Q: What does HSEsol give for Li replacing Be in wurtzite BeO (in its lowest form at each charge) (remark: not checked against measurements)?
A: The lowest eigenvalue of the elastic dipole tensor in charge state 0 (positive for lattice expansion) is 3.4 eV, the intermediate principal elastic dipole component, charge 0 (sign convention: positive = expansive) is 9.9 eV and the maximum eigenvalue of the elastic dipole tensor P<sub>ij</sub> for q = 0 (positive = expansive) is 9.9 eV.

Task: estimate the HSE06 result for Cu replacing Ti in tetragonal TiSrO<sub>3</sub> (charge -1, spin 1, about C1 symmetry, nucleus: O with 1 Ti at 1.88 Å, 1 Cu at 1.99 Å and 3 Sr at 2.65 to 2.73 Å, 1.99 Å from the atom with the most spin, mean of 3 alike) (remark: some of the distortion may be the host's own).
Answer: ¹⁷O hyperfine coupling (A<sub>xx</sub> + A<sub>yy</sub> + A<sub>zz</sub>)/3 -29.8 MHz, ¹⁷O anisotropic hfi parameter (A∥ − a)/2 -10.3 MHz, C<sub>Q</sub>(¹⁷O) -3.57 MHz, η<sub>EFG</sub> 0.02, Voronoi spin population of the atom 0.115 electrons and spin-up minus spin-down s occupation in the atom's PAW sphere 0.008 electrons

Task: estimate the r2SCAN on r2SCAN+rVV10 geometries result for the reaction Si-O + H2O → Si-OH + H-O of one molecule with one Si-O bond in organosilicate glass (SiCOH) with one methyl group to each Si (modelled as Si22C22O33H66) (at one 1.63 Å bond picked as typical, with the attacked Si bonded to 3 O and 1 C, and the leaving O to 2 Si at an angle of 130° to the bond) (remark: barely checked against measurements; the glass is a bond-switching model; probably about 0.2 eV too low, to judge by coupled cluster on molecules).
Answer: energy of the activated complex relative to the free gas and the bare glass 1.38 eV and reaction barrier measured from the molecule's most stable state beside the bond 1.67 eV

Q: What does ωB97X-D3(BJ) give for gaseous ZnEt(SiMe3)⁺ (doublet, cation of: ethyl(trimethylsilyl)zinc)?
A: The vibrational zero-point energy is 4.778 eV.

Q: What does r2SCAN+rVV10 give for a lone iridium adatom at an A step on Ir(111) whose edge has ruthenium in every second site (remark: the slab's magnetism may be an artefact; the added element's arrangement is assumed)?
A: The total-energy difference, adatom at the base of the step minus adatom on the terrace is -1.612 eV.

Task: estimate the ωB97X-D3(BJ) result for an intermediate of the gas-phase ligand exchange Co(tmeda)Cl2 + AlH3 → CoH(tmeda)Cl + AlH2Cl (quartet, with both the old and the new bonds; tmeda: tetramethylethylenediamine).
Answer: S − S(separated reactants) at 298 K and 1 bar -153.5 J/(mol K), additional inter-reactant Co–Al bond distance 2.79 Å, order of the additional cobalt-aluminum bond between the two reacting species from Mayer analysis 0.22, net Hirshfeld charge on the first reactant moiety 0.18 e and sum of atomic spin populations over the first reactant 2.93

Task: estimate the ωB97M-V//r2SCAN+rVV10 result for the reaction MoF6 → MoF5* + F* (dissociative adsorption) on bare monoclinic HfO2(-111) (1.31 nm² cell) (remark: r2SCAN+rVV10 missed its lab check on barriers; a higher saddle may lie on the way; a lower path may exist; the saddle covers only a later part of the step).
Answer: activation energy from the start of the reaction path 0.71 eV, energy of the transition state above the separated reactants -3.70 eV and overall activation energy, largest rise from any state to a later one 0.71 eV

Q: What does r2SCAN give for B on Ge's site at the 30° Shockley partial in Ge in Fd-3m (Burgers vector 1/6⟨112⟩, line along ⟨110⟩, glide plane (111), core structure: glide set, with its core atoms paired along the line, one defect per 16.1 Å of line)?
A: The nearest-neighbor distance of B in bulk, q = -1 is 2.15 Å and the net charge on the boron atom from Löwdin population analysis, for the bulk defect with total charge -1 is -0.58 e.

Q: What does r2SCAN give for wurtzite AlN ((0001) film at +1% biaxial strain, uniform polarization reversal through the layered hexagonal structure) (remark: the same calculation in r2SCAN+rVV10 missed its lab check; real films switch at far lower fields)?
A: The E<sub>c</sub>,int from the path's maximum slope, forward direction is 36.0 MV/cm and the backward intrinsic coercive field (maximum-slope estimate from the switching path) is 35.9 MV/cm.

Q: What does transition-state theory on r2SCAN+rVV10 give for the reaction [C8H18O3P]H* + HfCp(NMe2)3 → [C8H18O3P]Hf(C5H5)(NMe2)2* + HNMe2 (HfCp(NMe2)3 = (cyclopentadienyl)tris(dimethylamido)hafnium) at a full inhibitor layer of octylphosphonic acid (bound by OctPO3H2 → PC8H18O3* + ½ H2; 5.4 per nm²) on W (110), bare (1.48 nm² cell, gas at 10 Pa) (remark: not checked against measurements; from a constrained structure, not a true saddle; the final products' energy is unknown; with estimated vibrations)?
A: The lg(r<sub>net</sub> / s⁻¹) per site, competing pathways excluded, T = 150 °C is -112.6, the lg(r<sub>net</sub> / s⁻¹) per site, competing pathways excluded, T = 250 °C is -92.5 and the lg(r<sub>net</sub> / s⁻¹) per site, competing pathways excluded, T = 350 °C is -78.7.

Q: What does r2SCAN ΔSCF on r2SCAN+rVV10 geometries give for a C atom (in C4H13MoN2; bonded to 3 H and N; 2.5 Å above the adsorbate-free surface's top heavy atom; one of 2 alike) of the adsorbed product of the step O-Mo(NMe2)3* → O-MoH(NMe2)2* + MeN=CH2 (earlier: Mo(NMe2)4 binds at O-H and loses NMe2 as HNMe2) on (101) face of alpha-cristobalite SiO<sub>2</sub> carrying 4.9 hydroxyls per square nanometre as single silanols (coverage 0.61 per nm²) (remark: its lab check passed, but had no case like this; not fully relaxed in its magnetic state; the product may have lower forms)?
A: The C 1s binding energy (referenced to the vacuum level of the adsorbate-free surface, calibrated to one measured line) is 291.53 eV.

Task: estimate the CCSD(T)//ωB97X-D3(BJ) result for the gas-phase dissociative electron attachment e⁻ + RuMeF → RuMe⁻ + F (remark: not checked against measurements).
Answer: thermochemical onset at 0 K 3.85 eV

Task: estimate the r2SCAN+rVV10 result for MoO2Cl2 adsorbed on a full inhibitor layer of (diethylamino)trimethylsilane (bound by SiMe3(NEt2) + H* → SiC3H9* + C4H11N; 2.7 per nm²), less one molecule per cell, on a-Al<sub>2</sub>O<sub>3</sub> slab with 7.2 surface OH per nm² (1.11 nm² cell) (remark: not checked against measurements; one patch of a glass that a learned potential made; the slab has a lower form).
Answer: energy change on adsorption of the intact molecule (negative if bound) -1.25 eV

Task: estimate the DLPNO-CCSD(T)/CBS//B3LYP-D4 plus ωB97M-V/SMD solvation result for H<sub>2</sub>O<sub>2</sub> + Si(OH)<sub>3</sub>(OSi(OH)<sub>3</sub>) → Si(OH)<sub>3</sub>(OOH) + Si(OH)<sub>4</sub> (in water) (undissociated molecules at 1 mol/L in pure water, no explicit solvent) (remark: checked against only a few measurements).
Answer: reaction Gibbs energy Δ<sub>r</sub>G at 25 °C 24.5 kJ/mol

Q: What does HSE06-D3(BJ)//r2SCAN+rVV10 with a ωB97M-V cluster correction give for the etch step (*Si)3Si• + ClF3(g) → (*Si)3SiF + ClF2(g) (the dangling bond taking F from ClF3) on (111) surface of silicon with every outermost atom terminated by a single hydrogen atom (1.15 nm² cell) (remark: not checked against measurements; includes a rearrangement after desorption; other bonds change too)?
A: The desorption energy E<sub>des</sub> of the volatile product is -0.25 eV.

Q: What does r2SCAN give for an O atom (bonded to 3 Ga; 2.85 Å from the defect) at an O vacancy (charge 0; the missing O was bonded to 3 Ga; nearest metals Ga at 1.5 Å, Ga at 1.6 Å, Ga at 2.5 Å, Ga at 3.3 Å and Ga at 3.3 Å) in amorphous Ga2O3 (remark: such values missed their lab check; a learned potential made the glass)?
A: The nuclear quadrupole coupling constant C_Q of ¹⁷O is 4.92 MHz and the quadrupolar asymmetry is 0.46.

Task: estimate the CCSD(T)//ωB97X-D3(BJ) result for gas-phase abstraction from SiH<sub>3</sub>N(CH<sub>3</sub>)<sub>2</sub> by atomic hydrogen to form SiH<sub>3</sub>N(CH<sub>2</sub>)(CH<sub>3</sub>) and H<sub>2</sub>.
Answer: heat of reaction ΔH at 298 K -51.3 kJ/mol

Q: What does ωB97M-V//ωB97X-D3(BJ) give for the gas-phase dissociation Se(vinyl)2⁺ → Se(vinyl) + C2H3⁺ (remark: not checked against measurements)?
A: The ΔE<sub>diss</sub>(0 K) is 3.57 eV.

Task: estimate the PBEsol on rescaled r2SCAN geometries result for the H_i-N_i defect pair in Mo in Im-3m (108-site supercell, 2.09 Å apart, sharing 1 host neighbour, H beside 4 Mo, N beside 4 Mo) (remark: not checked against measurements; the interaction reaches far, so further shells and periodic images may matter).
Answer: binding energy E<sub>b</sub> (positive values indicate an attractive interaction) -0.341 eV

Task: estimate the r2SCAN result for Ge on Ta's site in amorphous Ta36Si14N50 (mean over sites) (remark: not checked against measurements; a learned potential made the glass; only 1 site gave a value).
Answer: substitution energy relative to bulk Ge and bulk Ta 2.14 eV

Task: estimate the LAK with a full core hole on r2SCAN geometries result for an O atom (neighbours Ga at 1.92 Å (which has 5 O), In at 2.05 Å (5 O), In at 2.13 Å (5 O)) in In-Ga-Zn oxide (amorphous, 10:1:1 metal atomic ratio) (defect-free, quenched sample 2, 1 eV broadening, energy scale calibrated to ZnO's measured peak) (remark: not checked against measurements; a learned potential made the glass).
Answer: O K-edge XAS peak cross-section (1st of 4 peaks) 0.96 Mb, σ<sub>abs</sub> at O K-edge peak 2 of 4 0.72 Mb, O K-edge XANES intensity at the top of peak 3 of 4 (as a cross section) 0.57 Mb and O K-edge XAS peak cross-section (peak 4 of 4) 0.42 Mb

Task: estimate the r2SCAN result for P replacing As in B3 AlAs (neutral).
Answer: direction-independent on-site spring constant k of phosphorus 11.4 eV/Å²

Q: What does HSE06 on r2SCAN geometries give for an In atom (bonded to 6 O at 2.10 to 2.31 Å) in a-InGaZnO<sub>4</sub> (low density, 5.24 g/cc) (defect-free, quenched sample 3) (remark: such values missed their lab check, which had only other elements; a learned potential made the glass)?
A: The quadrupole coupling constant C_Q of ¹¹⁵In is -162 MHz.

Task: estimate the ωB97X-D3(BJ) result for the transition state of the gas-phase reaction Al(CH3CH(CH3)O)(CH3)2 + Si(OH)(CH3)(OSiH3)2 → Al(OSi(CH3)(OSiH3)2)(CH3CH(CH3)O)(CH3) + CH4 (singlet path; second reactant: a molecular model of a silanol beside a methyl; surface modeled: a low-k organosilicate).
Answer: unsigned imaginary frequency ν<sub>i</sub> 1217 cm-1, additional inter-reactant Al–H bond distance 1.79 Å, order of the additional aluminum-hydrogen bond between the two reacting species from Mayer analysis 0.16 and net Hirshfeld charge on the first reactant moiety 0.04 e